Q: What does r²SCAN+rVV10 give for Sr2Sn2As2P [C2/m]?
A: The electrons per atom (filled shells, Sn 5s) is 1.5, the band centre from the Fermi level (filled shells, Sn 5s) is -7.87 eV, the electrons per atom (filled shells, Sn 5p) is 2.4, the electrons per atom (filled shells, As 4s) is 1.7, the band centre from the Fermi level (filled shells, As 4s) is -10.96 eV and the electrons per atom (filled shells, As 4p) is 4.2.

Q: What does r²SCAN+rVV10 give for HgBiSb [P21/m]?
A: The electrons per atom (filled shells, Sb 5s) is 1.8, the band centre from the Fermi level (filled shells, Sb 5s) is -9.42 eV, the electrons per atom (filled shells, Sb 5p) is 3.3 and the band centre from the Fermi level (filled shells, Sb 5p) is -3.33 eV.

Q: What does r²SCAN give for rhombohedral RbLuO2 [R-3m]?
A: The electrons per atom (filled shells, Rb 4p) is 5.9, the band centre from the valence band top (filled shells, Rb 4p) is -10.43 eV, the electrons per atom (filled shells, Lu 5d) is 1.3, the band centre from the valence band top (filled shells, Lu 5d) is -2.17 eV, the electrons per atom (filled shells, Lu 4f) is 14 and the band centre from the valence band top (filled shells, Lu 4f) is -1.76 eV.

Q: What does r²SCAN give for Na8CmO6 [P-1]?
A: The electrons per atom (filled shells, Cm 6d) is 1.5, the band centre from the valence band top (filled shells, Cm 6d) is -2.63 eV, the electrons per atom (filled shells, Cm 5f) is 6.9, the band centre from the valence band top (filled shells, Cm 5f) is -1.83 eV, the electrons per atom (filled shells, O 2p) is 5.2 and the band centre from the valence band top (filled shells, O 2p) is -1.79 eV.

Task: estimate the r²SCAN result for elpasolite-type (NH4)2NaAlF6.
Answer: electrons per atom (filled shells, Al 3p) 0.5, band centre from the valence band top (filled shells, Al 3p) -2.55 eV, electrons per atom (filled shells, N 2p) 4.2, band centre from the valence band top (filled shells, N 2p) -5.58 eV, electrons per atom (filled shells, H 1s) 0.4 and band centre from the valence band top (filled shells, H 1s) -5.60 eV

Task: estimate the r²SCAN+rVV10 result for triclinic C15H18N2O4S [P-1].
Answer: electrons per atom (filled shells, C 2p) 2.8, band centre from the valence band top (filled shells, C 2p) -4.82 eV, electrons per atom (filled shells, H 1s) 0.7, band centre from the valence band top (filled shells, H 1s) -5.50 eV, electrons per atom (filled shells, O 2p) 4.7 and band centre from the valence band top (filled shells, O 2p) -3.31 eV

Q: What does r²SCAN give for rhombohedral Tl3MnSc3S8 [R-3m]?
A: The electrons per atom (filled shells, S 3p) is 4.7 and the band centre from the Fermi level (filled shells, S 3p) is -2.78 eV.

Task: estimate the r²SCAN result for Sc3Zr [P-6m2].
Answer: electrons per atom (filled shells, Sc 3d) 1.8, band centre from the Fermi level (filled shells, Sc 3d) -0.93 eV, electrons per atom (filled shells, Zr 4d) 3.2 and band centre from the Fermi level (filled shells, Zr 4d) -1.16 eV

Q: What does r²SCAN give for monoclinic Ca3Cd2O5 [C2/m]?
A: The electrons per atom (filled shells, Cd 4d) is 10, the band centre from the valence band top (filled shells, Cd 4d) is -6.69 eV, the electrons per atom (filled shells, O 2p) is 5.4 and the band centre from the valence band top (filled shells, O 2p) is -1.62 eV.

Q: What does r²SCAN+rVV10 give for monoclinic NaTl3Cl6 [P21/c]?
A: The electrons per atom (filled shells, Tl 6s) is 1.6, the band centre from the valence band top (filled shells, Tl 6s) is -3.21 eV, the electrons per atom (filled shells, Tl 6p) is 0.9, the electrons per atom (filled shells, Cl 3p) is 5.5 and the band centre from the valence band top (filled shells, Cl 3p) is -1.63 eV.

Q: What does r²SCAN give for MnFeCoSb [F-43m]?
A: The electrons per atom (filled shells, Sb 5s) is 1.5, the band centre from the Fermi level (filled shells, Sb 5s) is -11.07 eV, the electrons per atom (filled shells, Sb 5p) is 3.7 and the band centre from the Fermi level (filled shells, Sb 5p) is -5.05 eV.

Task: estimate the r²SCAN result for rhombohedral BaCa2Ag2In2 [R-3m].
Answer: electrons per atom (filled shells, Ba 5p) 6.0, band centre from the Fermi level (filled shells, Ba 5p) -13.91 eV, electrons per atom (filled shells, Ag 4d) 9.8, band centre from the Fermi level (filled shells, Ag 4d) -4.72 eV, electrons per atom (filled shells, In 5s) 1.6 and band centre from the Fermi level (filled shells, In 5s) -5.30 eV